Computed values

- Ga2AlB3 (space group P21/m): r2SCAN density ρ 4.58 g/cc, formation energy with respect to competing phases 112 meV per atom, E_coh 4.57 eV per atom, DOS(E_F) 0.24 per eV per atom
- Mn20Al3C6 (space group Fm-3m), double counting: fixed, bands: r2scan, kelvin: 600: r2SCAN+DMFT at 600 K with a fixed double counting share of the density of states projected onto magnetic ions at the poorer gap edge in dynamical mean-field theory (0 if there is no gap or a wide band sets it) 0.00 %
- Cu2Au2TiO4 (space group P2/m): r2SCAN+U theoretical E_g 0.0 eV
- NaPb3PmO5 (space group P-1): r2SCAN cell volume per atom 20 A^3/atom
- Fe2NiGa4 (space group I4/mmm): r2SCAN density ρ 7.78 g/cc, formation energy with respect to competing phases 69 meV per atom, E_coh 3.77 eV per atom, DOS(E_F) 0.16 per eV per atom
- Zn3FeO4 (space group Pca21): r2SCAN+U ΔE_f -1.6 eV per atom
- ordered Cd0.75Zn0.25Te (space group P-43m): r2SCAN+rVV10 ΔE_f -0.5 eV per atom
- HfTe4 (space group Ibam): rev-vdW-DF2 density ρ 6.91 g/cc, formation energy with respect to competing phases 98 meV per atom, DOS(E_F) 0.12 per eV per atom
- NiAs-type CrTe: r2SCAN shear elastic modulus 20 GPa, Young's modulus E 55 GPa
- La2FeVO6 (space group P-1): r2SCAN+U cell volume per atom 12 A^3/atom
- BaMgPb (space group P4/nmm): r2SCAN ΔE_f -0.6 eV per atom
- Ca3CTe (space group P4/mbm): r2SCAN cell volume per atom 25 A^3/atom
- Ni4CoGeO8 (space group F-43m): r2SCAN+U density ρ 5.92 g/cc, formation energy with respect to competing phases 12 meV per atom
- Li2PmTl (space group Fm-3m): r2SCAN+rVV10 cell volume per atom 20 A^3/atom
- CuRu3O12 (space group R3c), (01-12) surface: r2SCAN+U specific surface energy 0.1 J/m2
- Co3(AsO4)2 (space group Cmce): r2SCAN+U magnetic moment per atom 0.0 μB per atom